harmonic transition-state theory on optB88-vdW//rev-vdW-DF2 run on the reaction CH3C(C)CHC(CH)CH3* + O* → CH3C(C)CHC(C)CH3* + OH* on Ru(0001) (remark: the same calculation in rev-vdW-DF2 missed its lab check on barriers) finished: log10 of the forward reaction rate per site in s⁻¹ at unit coverages and 200 °C = -0.8, log10 of the forward reaction rate per site in s⁻¹ at unit coverages and 300 °C = 1.7, log10 of the forward reaction rate per site in s⁻¹ at unit coverages and 400 °C = 3.5, log₁₀(k_−1/s⁻¹), reverse step, per site with θ = 1 for each reacting adsorbate, T = 300 °C = 3.9
harmonic transition-state theory on optB88-vdW//rev-vdW-DF2 run on CH2C(O)CHC(CH)O(a) → CH2C(O)CHC(C)O(a) + H(a) on the Mo(111) facet (remark: the same calculation in rev-vdW-DF2 missed its lab check on barriers) finished: log10 of the forward rate constant in s⁻¹ at 200 °C = 9.2, log10 of the forward rate constant in s⁻¹ at 300 °C = 9.9, log10 of the forward rate constant in s⁻¹ at 400 °C = 10.3, log₁₀(k_−1/s⁻¹), reverse step, per site with θ = 1 for each reacting adsorbate, T = 300 °C = 3.4